Simulation summary

Within HSEsol, Nb2CrMn (space group Fm-3m) (remark: doubtful: a missing or small moment may come from starting with too little spin, or none) is found to have a near-Fermi-level density of states (DOS, window half-width ≈ 0.2 eV) of 0.680 states/eV per atom.

ordered Ag2Si0.5Ge0.5O3 (space group Cm) was studied in revTPSS, where its calculated energy band gap equals 0.0 eV.

Within r²SCAN-L, LaY2Si6 (space group R-3m) is found to have a heat of formation of -0.5 eV per atom.

Ta2VMo3 (space group P4/mmm) was studied in r²SCAN-L, where its heat of formation equals -0.1 eV per atom.